Compound, System, Theory, Remark, Segregation energy from substitutional solution in the CuAl2 bulk (negative when the solute is bound) [eV]
Ag substituting for Cu at the (112)[1-10] symmetric tilt grain boundary in θ-CuAl2, "substituting for Cu 1.5 Å from the boundary plane, one solute atom per 0.83 nm²", r2SCAN meta-GGA, not checked against measurements, -0.32